Relaxed structures from a DFT study of the reaction H* + H* → H2(g) (recombinative desorption) at two top atoms that face each other across a trough (Ga-H and P-H) on otherwise clean GaP(110)

They can include metastable forms, forms that only their symmetry keeps from distorting, and reference structures, such as a clean host or a free molecule. Many lattices were held, and may come from another functional. Learned potentials proposed many of the starting structures, and made any amorphous part.

A slab (30 Ga, 14 H and 30 P atoms), relaxed in r2SCAN+rVV10 with the first 24 atoms held:
74
Lattice="11.5332 0 0 0 10.8736 0 0 0 22.5" pbc="T T F"
H 1.922 3.625 6
H 5.767 3.625 6
H 9.611 3.625 6
H 1.922 9.062 6
H 5.767 9.062 6
H 9.611 9.062 6
H 0 0.534 6.114
H 3.844 0.534 6.114
H 7.689 0.534 6.114
H 0 5.97 6.114
H 3.844 5.97 6.114
H 7.689 5.97 6.114
P 0 1.359 7.282
P 3.844 1.359 7.282
P 7.689 1.359 7.282
Ga 1.922 2.718 7.282
Ga 5.767 2.718 7.282
Ga 9.611 2.718 7.282
P 0 6.796 7.282
P 3.844 6.796 7.282
P 7.689 6.796 7.282
Ga 1.922 8.155 7.282
Ga 5.767 8.155 7.282
Ga 9.611 8.155 7.282
P 1.922 4.01 9.225
P 5.768 4.001 9.225
P 9.611 4.014 9.221
Ga -0.001 5.369 9.178
Ga 3.851 5.36 9.161
Ga 7.684 5.368 9.178
P 9.61 9.448 9.217
P 1.92 9.455 9.212
P 5.768 9.457 9.211
Ga 3.843 10.816 9.183
Ga 7.693 10.816 9.181
Ga 11.529 10.814 9.18
P 3.846 1.274 11.129
P 7.694 1.283 11.12
P 11.525 1.283 11.124
Ga 1.922 2.638 11.126
Ga 5.771 2.646 11.143
Ga 9.606 2.657 11.128
P 3.844 6.728 11.088
P 7.688 6.708 11.129
P 11.526 6.709 11.129
Ga 1.909 8.078 11.097
Ga 5.778 8.085 11.099
Ga 9.603 8.086 11.117
Ga 3.884 5.287 12.954
P 1.925 9.49 12.998
P 5.777 9.503 13.002
P 9.591 9.471 13.033
Ga 7.687 0.024 13.146
P 5.775 3.944 13.086
P 1.92 4.002 13.076
P 9.601 4.016 13.077
Ga 7.649 5.35 13.095
Ga 11.531 5.363 13.099
Ga 11.515 10.832 13.109
Ga 3.853 0.006 13.157
Ga 1.744 7.814 14.537
Ga 5.972 7.827 14.541
Ga 1.943 2.223 14.605
Ga 9.569 2.245 14.608
Ga 9.608 7.735 14.552
P 3.858 6.814 14.837
Ga 5.75 2.586 15.065
P 3.864 1.132 15.183
P 11.521 1.124 15.161
P 7.648 1.151 15.179
P 7.726 6.547 15.194
P 11.504 6.557 15.192
H 3.867 5.937 15.945
H 5.72 3.599 16.257

A slab (30 Ga, 14 H and 30 P atoms), relaxed in r2SCAN+rVV10 with the first 24 atoms held:
74
Lattice="11.5332 0 0 0 10.8736 0 0 0 22.5" pbc="T T F"
H 1.922 3.625 6
H 5.767 3.625 6
H 9.611 3.625 6
H 1.922 9.062 6
H 5.767 9.062 6
H 9.611 9.062 6
H 0 0.534 6.114
H 3.844 0.534 6.114
H 7.689 0.534 6.114
H 0 5.97 6.114
H 3.844 5.97 6.114
H 7.689 5.97 6.114
P 0 1.359 7.282
P 3.844 1.359 7.282
P 7.689 1.359 7.282
Ga 1.922 2.718 7.282
Ga 5.767 2.718 7.282
Ga 9.611 2.718 7.282
P 0 6.796 7.282
P 3.844 6.796 7.282
P 7.689 6.796 7.282
Ga 1.922 8.155 7.282
Ga 5.767 8.155 7.282
Ga 9.611 8.155 7.282
P 1.923 4.015 9.216
P 5.766 4.013 9.218
P 9.611 4.013 9.216
Ga 0 5.374 9.179
Ga 3.845 5.375 9.179
Ga 7.688 5.373 9.179
P 1.922 9.45 9.216
P 5.766 9.452 9.215
P 9.609 9.451 9.216
Ga 0 10.809 9.178
Ga 3.844 10.811 9.18
Ga 7.688 10.811 9.18
P 0.001 1.274 11.124
P 3.843 1.274 11.127
P 7.688 1.276 11.126
Ga 1.922 2.644 11.108
Ga 5.765 2.644 11.113
Ga 9.611 2.643 11.109
P 3.844 6.717 11.122
P 7.687 6.715 11.122
P 11.53 6.715 11.123
Ga 1.92 8.083 11.112
Ga 5.766 8.087 11.112
Ga 9.608 8.085 11.112
P 1.922 4.023 13.034
P 5.766 4.022 13.038
P 9.609 4.022 13.035
P 1.922 9.455 13.043
P 5.765 9.466 13.039
P 9.607 9.463 13.039
Ga -0.001 5.381 13.104
Ga 3.846 5.383 13.101
Ga 7.687 5.384 13.104
Ga 0 10.817 13.11
Ga 3.839 10.825 13.119
Ga 7.685 10.832 13.121
Ga 1.915 2.275 14.553
Ga 5.755 2.305 14.599
Ga 9.604 2.278 14.561
Ga 1.927 7.704 14.562
Ga 5.775 7.712 14.551
Ga 9.615 7.709 14.551
P 3.834 1.142 15.167
P 7.682 1.147 15.17
P 11.527 1.14 15.158
P 0.002 6.57 15.159
P 3.854 6.573 15.158
P 7.693 6.574 15.159
H 5.521 4.068 16.542
H 5.943 3.535 16.863
